Computed values

## amorphous In-Ga-Zn oxide (In:Ga:Zn = 1:1:2), In atom (bonded to 5 O at 2.03 to 2.22 Å), defect-free, quenched sample 3
HSE06 on r2SCAN geometries results
remark: such values missed their lab check, which had only other elements; a learned potential made the glass
quadrupole coupling C_Q of ¹¹⁵In: 369 MHz

## SiH4 coadsorbed with a pre-existing CH3CH(CH3)O adlayer (4.4 per nm²) on Si-terminated C54-TiSi2(111), A = 1.36 nm²
optB88-vdW//rev-vdW-DF2 results
remark: the search may have missed a lower arrangement of the layer; a rough estimate, and no saddle
energy to press the molecule through the layer, relative to the gas: 0.32 eV

## a-HfO2 on a-In2O3, added N atom (bonded to 2 O at 1.40 Å and 1 Hf at 2.05 Å; 0.8 Å into the amorphous In2O3 from the interface) at an O vacancy with added NH (charge +4; 1.3 Å into the amorphous In2O3 from the interface) in a stack
hybrid DFT (HSE06) results
remark: one small model of the interface; includes a wider rearrangement of the stack; atoms move off their sites; the passivant doesn't stay bonded at the defect
intrinsic-atomic-orbital (IAO) charge of N (ground state): -0.12 e

## the aqueous equilibrium [Fe(H2O)6]³⁺ + C3H10N2 ⇌ [Fe(C3H11N2)(OH)(H2O)4]³⁺ + H2O, ligand, in any protonation state: 1,3-diaminopropane
PBE0-D3(BJ)/SMD//B3LYP-D4 with 12 explicit outer waters results
remark: the same calculation in ωB97M-V/SMD missed its lab check; the method's mean absolute error on like measurements is 2.2 log units
log10 of the binding constant at 25 °C: 9.3

## bare W(110) slab, reaction HfCp(NMe2)3 → Hf(C5H5)(NMe2)2* + NMe2* (HfCp(NMe2)3 = (cyclopentadienyl)tris(dimethylamido)hafnium) at a full inhibitor layer of butanethiol (bound by BuSH → C4H9* + S* + ½ H2; 2.7 per nm²), supercell area of 1.48 nm²
r2SCAN+rVV10 results
remark: an unconfirmed saddle; the inhibitors move aside, over an unknown barrier
Bader charge of the reacting W atom at the transition state: 0.49 e
Bader charge of the reacting Hf atom at the transition state: 2.28 e
Bader charge of the reacting N atom at the transition state: -1.17 e

## the gas-phase reaction TiCl4(thf) → TiCl4 + THF, thf: tetrahydrofuran
PBE0-D3(BJ) results
Ti-O distance to the leaving ligand in the reactant: 2.215 Å
total Wiberg-Mayer bond order to the leaving ligand: 0.26
relaxed force constant of the bond that breaks: 59 N/m
Bader charge on the leaving ligand in the reactant: 0.06 e
electronic dissociation energy to unrelaxed fragments: 108 kJ/mol

## Mg/Hf co-substituted wurtzite Al0.67Sc0.33N with cation-site fractions of 8.33% Mg and 8.33% Hf, stress-free, Al24Sc16Hf4Mg4N48 SQS supercell, one configuration, monodomain
hybrid DFT (HSE06) results
remark: not checked against measurements
piezoelectric constant e33: 3.41 C/m²
piezoelectric constant e31: -0.79 C/m²
piezoelectric constant e15: -0.17 C/m²
piezoelectric constant e31,f of a clamped film: -4.09 C/m²

## cubic iridium (Ir) in Fm-3m, stretched equally in all directions within (100), thickness unconstrained
DFT (r2SCAN) results
remark: past the first instability in r2SCAN
strain energy (at 14% biaxial strain): 698.8 meV/atom

## aqueous cleavage of the Si-Cl bond of Si(OSiH3)3-Cl (a cluster model of SiO2 with leftover Cl) by water, +3 explicit H2O, pure H2O, direct, no adduct
r2SCAN-D4/SMD//B3LYP-D4 results
remark: this method missed its lab check
Gibbs energy barrier at 25 °C (largest rise from the reactants or any minimum reached first): 48.0 kJ/mol
log10 of the Eyring rate per bond in s⁻¹ (25 °C, in pure water): 4.4

## oxidation of the Ga–P bond in the GaP cluster model GaCl2(H2O)-PH2 by H2O2 in aqueous solution, with 3 extra water molecules treated explicitly, 1 mol L⁻¹ etchant, oxidation via a multistep mechanism
PBE0-D3(BJ)/SMD//B3LYP-D4 results
remark: this method missed its lab check; in ωB97M-V/SMD it lies below a neighboring minimum, so is no barrier from that side; includes the metal's uptake of water; the metal may hold too few waters
Gibbs energy of the second transition state relative to the separated reactants (H transfer, 25 °C): -327.7 kJ/mol

## gaseous WCp2H2, name: bis(cyclopentadienyl)dihydridotungsten
ωB97X-D3(BJ) results
shortest W-C distance (center to ligand): 2.222 Å
longest W-C distance (center to ligand): 2.339 Å
W-H distance (center to ligand): 1.702 Å
Cp-W-Cp angle: 151 degrees
Cp-W-H angle: 101 degrees
H-W-H angle: 78 degrees

## bare Cu(111), ordered monolayer of the phosphonic acid C10H6F17O3P (R-PO(OH)2 → RPO3* + H2, R = 1H,1H,2H,2H-perfluorodecyl), 3.64 molecules per nm², 2 per cell
rev-vdW-DF2 results
number of gauche bonds in the tails: 0 per cell
mean number of bonds to the surface: 6 per molecule
mean bond length from the molecule's O to the surface's Cu: 2.18 Å